Calculated properties

- ScBiO3(001) (space group P2_1/c, No. 14), 3.8 Å thick film: DFT-HSE06 mean nearest-neighbor separation 2.042 Å, distance between the top and bottom atomic planes of the slab 2.581 Å, shortest interatomic distance 1.986 Å
- CrB2 (space group P6_3/mmc, No. 194), neutral boron vacancy (V(B)) (site 2 of 3), B-rich environment, 48 atoms per supercell: SevenNet-0 (machine-learned potential) defect formation energy 0.88 eV
- Sn2Ge5Se3Te4 (space group P1, No. 1), neutral selenium vacancy (V(Se)) (4-fold site), vs. pure elements, 28 atoms/cell: WC (remark: doubtful: it includes the strain energy of another functional's geometry) defect formation energy 2.08 eV
- KBiSeTe (space group R3m, No. 160): DFT-r2SCAN harmonic mean of the directional hole effective masses 1.705 m0